Computed values

vdW-DF2 gives W(CO)6/Cu(100), clean surface (coverage 0.99 per nm², reacted: split into WC5O5 (on Cu) and CO (on Cu), 1 W-C bond opened) (remark: the same calculation in r2SCAN+rVV10 missed its lab check; other products may be lower) a reactive adsorption energy relative to the gas-phase molecule (negative = exothermic) of -0.58 eV.

RPBE-D3//r2SCAN+rVV10 predicts that SiHCl3 adsorbed on hydroxylated bixbyite In2O3(111) with 3.4 × 10¹⁴ bridging OH per cm² (coverage 0.56 per nm², reacted: split into SiCl3 (on O) and H (on O), 1 Si-H bond opened) (remark: not checked against measurements; electrons probably enter the slab's conduction band, so it's sensitive to the cell and method; other products may be lower) has a reactive adsorption energy relative to the gas-phase molecule (negative = exothermic) of -1.69 eV.

rev-vdW-DF2 gives SiH3(NMe2) adsorbed on bare Nb(110) (coverage 0.81 per nm², reacted: split into SiC2H6N (on Nb) and 3 × H (on Nb), 2 Si-H and 1 C-H bonds opened) (remark: the same calculation in r2SCAN+rVV10 missed its lab check; other products may be lower) a reactive adsorption energy relative to the gas-phase molecule (negative = exothermic) of -4.26 eV.

rev-vdW-DF2//r2SCAN+rVV10 gives Cl2 on the bare (111) surface of bixbyite Y2O3 (coverage 0.52 per nm², reacted: split into Cl (on O) and Cl (on Y), 1 Cl-Cl bond opened) (remark: not checked against measurements; other products may be lower) a reactive adsorption energy relative to the gas-phase molecule (negative = exothermic) of -2.52 eV.

RPBE-D3//r2SCAN+rVV10 predicts that GaMe3 adsorbed on GaN(0001), with three F for every four top Ga atoms (coverage 0.95 per nm², reacted: split into GaC2H6 (on F and Ga) and CH3 (on Ga), 1 Ga-C bond opened) (remark: not checked against measurements; the slab has an unscreened polarization field; other products may be lower) has a reactive adsorption energy relative to the gas-phase molecule (negative = exothermic) of -2.93 eV.

r2SCAN+rVV10 predicts that WCl5/r-TiO2(110) (clean) (coverage 0.87 per nm², reacted: split into WCl3 (on O and Ti) and 2 × Cl (on Ti), 2 W-Cl bonds opened) (remark: not checked against measurements; depends on the slab's thickness; other products may be lower) has a reactive adsorption energy relative to the gas-phase molecule (negative = exothermic) of -3.26 eV.

HSE06-D3//r2SCAN+rVV10 predicts that Hf(NMe2)4 adsorbed on hydroxylated monoclinic ZrO2(-111), with 2.3 terminal OH, 2.3 bridging OH and 2.3 H2O per nm² (coverage 0.75 per nm², reacted: HfC8H25N4 (with H from the surface, on O and Zr)) (remark: not checked against measurements; other products may be lower) has a reactive adsorption energy relative to the gas-phase molecule (negative = exothermic) of -3.36 eV.

r2SCAN+rVV10 predicts that HCOOH adsorbed on hydroxylated β-Ga2O3(010), with 5.8 terminal OH and 5.8 bridging OH per nm² (coverage 0.73 per nm², reacted: split into CHO2 (on Ga) and H (on O), 1 O-H bond opened) (remark: not checked against measurements; other products may be lower) has a reactive adsorption energy relative to the gas-phase molecule (negative = exothermic) of -1.42 eV.

RPBE-D3//r2SCAN+rVV10 predicts that SiMe3(NMe2) adsorbed on fluorinated rutile SnO2(110), with 4.7 terminal F and 4.7 bridging F per nm² (coverage 0.78 per nm², reacted: its Si on 2 F, rearranged, and in the adsorbate 1 Si-C bond opened and 1 C-N bond formed) (remark: not checked against measurements; electrons probably enter the slab's conduction band, so it's sensitive to the cell and method; depends on the slab's thickness; other products may be lower) has a reactive adsorption energy relative to the gas-phase molecule (negative = exothermic) of -2.77 eV.

RPBE-D3//r2SCAN+rVV10 gives SiMe3(NHSiMe3) adsorbed on bare wurtzite ZnO(10-10) (coverage 0.54 per nm², reacted: split into Si2C5H16N (on O and Zn) and CH3 (on Zn), 1 Si-C bond opened) (remark: not checked against measurements; other products may be lower) a reactive adsorption energy relative to the gas-phase molecule (negative = exothermic) of -2.79 eV.